DFT results

[DD-PBE0] beta-sodium azide: calculated band gap E_g = 7.71 eV
[AM05] wurtzite AlSb in P63mc: calculated band gap E_g = 1.05 eV [experiment: AlSb (phase not stated): band gap = 1.6 eV (indirect, conduction minimum near X)]
[HSE06] wurtzite beryllium monoxide in #186, biaxial ε_∥ = +1%, (10-10) plane: calculated band gap E_g = 9.39 eV [experiment: unstrained BeO (P63mc): band gap = 10.59 eV (ground-state structure, not zinc-blende; at Γ)]
[HSEsol] Ba2AlBiO6 in Fm-3m: calculated band gap E_g = 1.69 eV
[r2SCAN] TiHf2Se6 in #12: calculated band gap E_g = 0.23 eV
[HSE06] TiSiC2 in #186, (10-10) in-plane biaxial strain of -4.5%, no out-of-plane cell relaxation: calculated band gap E_g = 1.56 eV
[HSE06] Al2AsSb in #115, biaxial ε_∥ = -2.4%, (001) plane: calculated band gap E_g = 1.35 eV
[DD-PBE0] Zn5CdS4Se2 in #156: calculated band gap E_g = 2.64 eV
[r2SCAN+D4] Ga2AgLiTe4 in #82, +3.6% strain applied along the [110] axis: calculated band gap E_g = 1.48 eV
[PBEsol] Ir3Cu3V2 in #187: calculated band gap E_g = 0.00 eV
[HSE06] Ga6RhLa in #123: calculated band gap E_g = 0.00 eV
[HSE06] InAuPd4 in #2: calculated band gap E_g = 0.00 eV